DFT results

| Compound | System | Method | Remark | ΔH_298K for the reaction [eV] |
|---|---|---|---|---|
| reaction Ru(chd)(CO)3(g) + 3 O3(g) → Ru(s) + C6H6(g) + 3 CO2(g) + H2(g) + 3 O2(g) | chd: 1,3-cyclohexadiene | ωB97M-V with measured sublimation enthalpies | this method missed its lab check | -13.32 |
| reaction MoOCl4(g) + Si2H6(g) → Mo(s) + 2 SiCl2(g) + 3 H2(g) + 1/2 O2(g) | - | CCSD(T) with measured sublimation enthalpies | - | 1.44 |